Computed values

| formula | space group | case | method | E_vac − E_F [eV] |
|---|---|---|---|---|
| VPt7 | I4/mmm | (100)-oriented surface, slab thickness = 5.8 Å | r2SCAN meta-GGA | 5.45 |
| ScPd | Cmcm | (010)-oriented surface, slab thickness = 9.8 Å | r2SCAN meta-GGA | 3.43 |
| Zr3O | - | thin (10-10)-oriented layer, ≈8 Å thick, O → S substitution at the outermost O sites | vdW-DF3-opt1 | 3.51 |
| TaZn8 | I4/mmm | (100)-oriented surface, slab thickness = 16.3 Å | DFT (PBEsol) | 4.30 |
| HfZrCN | P3m1 | (11-20) surface, 4.8 Å film | r2SCAN+SOC | 3.41 |
| Zr2TiN2 | C2/m | (010)-oriented surface, slab thickness = 9.2 Å | r2SCAN+SOC | 3.37 |
| TiCrAs | P-62m | (10-10)-oriented surface, slab thickness = 22.7 Å | DFT (PBEsol) | 4.21 |
| GdHg | - | thin (110)-oriented layer, ≈13 Å thick, Gd → Lu substitution at the outermost Gd sites | DFT (PBEsol) | 3.80 |
| Au2Sb | P63/mmc | (0001)-oriented surface, slab thickness = 4.3 Å | HSE06 hybrid DFT | 4.45 |
| BaPtAuBi2 | - | thin (100)-oriented layer, thickness t ≈ 10 Å (ordered-cell indices), Sb substitution at the outermost Bi sites | r2SCAN meta-GGA | 3.72 |
| RuGa2 | Fddd | (001)-oriented surface, slab thickness = 8.7 Å | r2SCAN+D3(BJ)-ATM | 4.40 |
| CrPd2O6 | C2/m | nanosheet, 2L | N12 | 7.30 |
| Ir2CoZn | - | thin (110)-oriented layer, ≈8 Å thick, Co → Fe substitution at the outermost Co sites | N12 | 4.73 |
| W5As4 | I4/m | (110) surface, 6.8 Å film | r2SCAN meta-GGA | 4.10 |
| LaPdSn2 | Cmcm | (001)-oriented surface, slab thickness = 6.9 Å | r2SCAN meta-GGA | 4.00 |
| Sr2O5I | C2 | (100) surface, 9.1 Å film | r2SCAN meta-GGA | 3.83 |